CoBe [Pm-3m] was studied in r²SCAN, where its largest atomic moment equals 0.51 μB and its size of the spin polarisation at Fermi level equals 64 %. Th2O2Te [I4/mmm] was studied in r²SCAN, where its largest atomic moment equals 0.03 μB, its magnetisation equals 0.04 T, its size of the spin polarisation at Fermi level equals 61 % and its lead of parallel spins over the best other order equals 7.3 meV per magnetic atom. Within PBE, Y2Fe [I4/mcm] is found to have a largest atomic moment of 1.76 μB, a magnetisation of 0.00 T, a size of the spin polarisation at Fermi level of 0.0 % and a lead of parallel spins over the best other order of -14.9 meV per magnetic atom. Within r2SCANh, CeRuC2 [Amm2] is found to have a largest atomic moment of 0.84 μB and a magnetisation of 0.00 T.